Simulation summary

Within r2SCAN meta-GGA, Cu2O (Pn-3m) is found to have an average frequency weighted by the Cu partial VDOS of 145 cm-1 and an average frequency weighted by the O partial VDOS of 524 cm-1.
wurtzite BeSe (P63mc) was studied in r2SCAN meta-GGA, where its average frequency weighted by the Be partial VDOS equals 478 cm-1 and its average frequency weighted by the Se partial VDOS equals 171 cm-1.
Sr₄N₂HBr (R3̄m) was studied in r2SCAN meta-GGA, where its average frequency weighted by the Sr partial VDOS equals 129 cm-1, its average frequency weighted by the N partial VDOS equals 320 cm-1, its average frequency weighted by the H partial VDOS equals 595 cm-1 and its average frequency weighted by the Br partial VDOS equals 99 cm-1.
Within r²SCAN+rVV10, Cs₂P₂S₆ (Immm) is found to have an average frequency weighted by the Cs partial VDOS of 59 cm-1, an average frequency weighted by the P partial VDOS of 400 cm-1 and an average frequency weighted by the S partial VDOS of 231 cm-1.
Ga₂AlTe₃ (C2/m) was studied in r²SCAN+rVV10, where its average frequency weighted by the Ga partial VDOS equals 158 cm-1, its average frequency weighted by the Al partial VDOS equals 282 cm-1 and its average frequency weighted by the Te partial VDOS equals 104 cm-1.
CaCo₂P₂ (I4/mmm) was studied in r2SCAN meta-GGA, where its average frequency weighted by the Ca partial VDOS equals 208 cm-1, its average frequency weighted by the Co partial VDOS equals 215 cm-1 and its average frequency weighted by the P partial VDOS equals 310 cm-1.
Within r²SCAN+rVV10, La₂GeI₂ (P3̄m1) is found to have an average frequency weighted by the La partial VDOS of 104 cm-1, an average frequency weighted by the Ge partial VDOS of 137 cm-1 and an average frequency weighted by the I partial VDOS of 74 cm-1.
Within r2SCAN meta-GGA, ordered Sn₀.₈₇₅Ge₀.₁₂₅O₂ (Immm) is found to have an average frequency weighted by the Sn partial VDOS of 216 cm-1, an average frequency weighted by the Ge partial VDOS of 253 cm-1 and an average frequency weighted by the O partial VDOS of 476 cm-1.
AlMoO(PO₄)₂ (P4/ncc) was studied in r²SCAN+U, where its average frequency weighted by the Al partial VDOS equals 485 cm-1, its average frequency weighted by the Mo partial VDOS equals 277 cm-1, its average frequency weighted by the P partial VDOS equals 658 cm-1 and its average frequency weighted by the O partial VDOS equals 517 cm-1.
Within r2SCAN meta-GGA, LaAs₂P (Pm) is found to have a phonon band centre of 163 cm-1, a Debye temp. (from avg. phonon frequency) of 312 K, a maximum phonon gap of 82 cm-1, a zero-point energy correction of 30.3 meV per atom and an isochoric specific heat capacity (298 K) of 0.293 kJ/(kg K).
Within r2SCAN meta-GGA, wurtzite BP (P63mc) is found to have an average frequency weighted by the B partial VDOS of 684 cm-1 and an average frequency weighted by the P partial VDOS of 416 cm-1.
PdGaCrO₆ (P4₂nm) was studied in r2SCAN meta-GGA, where its phonon band centre equals 410 cm-1, its Debye temp. (from avg. phonon frequency) equals 787 K, its maximum phonon gap equals 35 cm-1, its zero-point energy correction equals 76.3 meV per atom and its isochoric specific heat capacity (298 K) equals 0.496 kJ/(kg K).
TlCrP₂O₇ (P2₁/c) was studied in r²SCAN+U, where its average frequency weighted by the Tl partial VDOS equals 49 cm-1, its average frequency weighted by the Cr partial VDOS equals 317 cm-1, its average frequency weighted by the P partial VDOS equals 642 cm-1 and its average frequency weighted by the O partial VDOS equals 522 cm-1.
Ti₃SnO₈ (P2) was studied in r2SCAN meta-GGA, where its average frequency weighted by the Ti partial VDOS equals 303 cm-1, its average frequency weighted by the Sn partial VDOS equals 204 cm-1 and its average frequency weighted by the O partial VDOS equals 450 cm-1.
Within r2SCAN meta-GGA, AgCrHfS₄ (Cm) is found to have an average frequency weighted by the Ag partial VDOS of 59 cm-1, an average frequency weighted by the Cr partial VDOS of 215 cm-1, an average frequency weighted by the Hf partial VDOS of 106 cm-1 and an average frequency weighted by the S partial VDOS of 256 cm-1.
Within r2SCAN meta-GGA, RbTlO₂ (R3̄m) is found to have an average frequency weighted by the Rb partial VDOS of 100 cm-1, an average frequency weighted by the Tl partial VDOS of 105 cm-1 and an average frequency weighted by the O partial VDOS of 318 cm-1.
olivine nickel(III) phosphate was studied in r²SCAN+U, where its phonon band centre equals 468 cm-1, its Debye temp. (from avg. phonon frequency) equals 898 K, its maximum phonon gap equals 223 cm-1, its zero-point energy correction equals 87.1 meV per atom and its isochoric specific heat capacity (298 K) equals 0.651 kJ/(kg K).
CsCuS₄ (P2₁2₁2₁) was studied in r²SCAN+rVV10, where its average frequency weighted by the Cs partial VDOS equals 58 cm-1, its average frequency weighted by the Cu partial VDOS equals 131 cm-1 and its average frequency weighted by the S partial VDOS equals 241 cm-1.
GeTa₂O₆ (Cc) was studied in r2SCAN meta-GGA, where its average frequency weighted by the Ge partial VDOS equals 175 cm-1, its average frequency weighted by the Ta partial VDOS equals 181 cm-1 and its average frequency weighted by the O partial VDOS equals 445 cm-1.
Within r²SCAN+rVV10, BaSrAg2As2 (P-3m1) is found to have a phonon band centre of 109 cm-1, a Debye temp. (from avg. phonon frequency) of 210 K, a maximum phonon gap of 0 cm-1, a zero-point energy correction of 20.3 meV per atom and an isochoric specific heat capacity (298 K) of 0.247 kJ/(kg K).
Within r2SCAN meta-GGA, phase III sodium sulfate is found to have an average frequency weighted by the Na partial VDOS of 180 cm-1, an average frequency weighted by the S partial VDOS of 686 cm-1 and an average frequency weighted by the O partial VDOS of 495 cm-1.
Within r2SCAN meta-GGA, lead palladium oxide (Imma) is found to have an average frequency weighted by the Pb partial VDOS of 91 cm-1, an average frequency weighted by the Pd partial VDOS of 188 cm-1 and an average frequency weighted by the O partial VDOS of 428 cm-1.
Within r2SCAN meta-GGA, AgCu2F6 (C2/m) is found to have a phonon band centre of 238 cm-1, a Debye temp. (from avg. phonon frequency) of 456 K, a maximum phonon gap of 0 cm-1, a zero-point energy correction of 44.2 meV per atom and an isochoric specific heat capacity (298 K) of 0.565 kJ/(kg K).
Within r2SCAN meta-GGA, ditellurium pentoxide (P2₁) is found to have an average frequency weighted by the Te partial VDOS of 218 cm-1 and an average frequency weighted by the O partial VDOS of 450 cm-1.
Within r²SCAN+U, Co3(BO3)2 (P21212) is found to have an average frequency weighted by the Co partial VDOS of 201 cm-1, an average frequency weighted by the B partial VDOS of 880 cm-1 and an average frequency weighted by the O partial VDOS of 503 cm-1.
Within r2SCAN meta-GGA, SnMoO₄ (I4₁md) is found to have a phonon band centre of 371 cm-1, a Debye temp. (from avg. phonon frequency) of 712 K, a maximum phonon gap of 56 cm-1, a zero-point energy correction of 69.0 meV per atom and an isochoric specific heat capacity (298 K) of 0.405 kJ/(kg K).
Pr2BC (C2/m) was studied in r²SCAN+rVV10, where its average frequency weighted by the Pr partial VDOS equals 110 cm-1, its average frequency weighted by the B partial VDOS equals 565 cm-1 and its average frequency weighted by the C partial VDOS equals 505 cm-1.
Within r2SCAN meta-GGA, BaMg₂V₂O₈ (R3̄) is found to have an average frequency weighted by the Ba partial VDOS of 80 cm-1, an average frequency weighted by the Mg partial VDOS of 320 cm-1, an average frequency weighted by the V partial VDOS of 424 cm-1 and an average frequency weighted by the O partial VDOS of 444 cm-1.
Within r²SCAN+rVV10, rock-salt strontium sulfide (Fm3̄m) is found to have an average frequency weighted by the Sr partial VDOS of 123 cm-1 and an average frequency weighted by the S partial VDOS of 204 cm-1.
Within r2SCAN meta-GGA, Sr2MgWO6 (I4/m) is found to have an average frequency weighted by the Sr partial VDOS of 126 cm-1, an average frequency weighted by the Mg partial VDOS of 347 cm-1, an average frequency weighted by the W partial VDOS of 198 cm-1 and an average frequency weighted by the O partial VDOS of 425 cm-1.
BeGaAlSe4 (I-4) was studied in r2SCAN meta-GGA, where its average frequency weighted by the Be partial VDOS equals 449 cm-1, its average frequency weighted by the Ga partial VDOS equals 178 cm-1, its average frequency weighted by the Al partial VDOS equals 313 cm-1 and its average frequency weighted by the Se partial VDOS equals 155 cm-1.
SrNb2O4 (Pbcm) was studied in r2SCAN meta-GGA, where its average frequency weighted by the Sr partial VDOS equals 150 cm-1, its average frequency weighted by the Nb partial VDOS equals 284 cm-1 and its average frequency weighted by the O partial VDOS equals 460 cm-1.